Calculated properties

Task: estimate the DFT-HSE06 result for YBiO2Te [P21/m].
Answer: calculated band gap 1.98 eV

Q: What does N12-SX give for orthorhombic SrAg2SnS4 [No. 23] (-2.4% uniaxial strain along [010])?
A: The calculated band gap is 1.12 eV.

Task: estimate the DFT-r2SCAN result for orthorhombic Fe9Mo3Co2 [No. 38] (at 10 GPa) (remark: doubtful).
Answer: calculated band gap 0.00 eV

Q: What does PBEsol+DMFT give for tetragonal Sc5Co4Ga [No. 123] (+0.8% uniaxial strain along [100])?
A: The calculated band gap is 0.00 eV.